First-principles data

compound & space group & system & method & remark & result \\
\hline
half-Heusler GdPtBi & - & neutral interstitial Bi (Bi(i)), 24-atom cell, from the pure elements & SevenNet-0 (machine-learned potential) & - & formation energy 2.33 eV \\
(110) BaPbSO6 surface & F-43m, #216 & 5.9 Å film & r²SCAN & doubtful: the cells may differ in a second way, such as a distortion that only some of them made, so their differences needn't come from the stated change & work function 4.20 eV \\
Mg2SnGeO4 & Pm, #6 & - & PW91 & doubtful: it includes the strain energy of another functional's geometry & formation energy -1.80 eV/atom \\
IrGa3 intermetallic & P4_2/mnm, #136 & - & GGA-PBEsol & - & volume 17.5 Å³/atom \\
WNb2 intermetallic & P-3m1, #164 & substitutional vanadium on the W site, under +1% of biaxial strain in the (0001) plane ({111} on the underlying cubic axes), 1 in 9 & r2SCAN+rVV10 & - & substitution energy 0.37 eV \\
shandite Co3InSnS2 & - & neutral S on the Sn site (SSn), 28-atom cell, from the pure elements & GGA-PBE & doubtful: it includes the strain energy of another functional's geometry & formation energy 1.01 eV \\
gallium aluminum arsenide (Ga2AlAs3) & Cm, #8 & neutral interstitial O atom (O(i)), 30-atom cell, from the pure elements & MS2 & doubtful: it includes the strain energy of another functional's geometry & formation energy -1.72 eV \\
Zr2Ti2VN5 & Imm2 & - & PET-OMat-S (machine-learned potential) & - & formation energy -1.58 eV/atom \\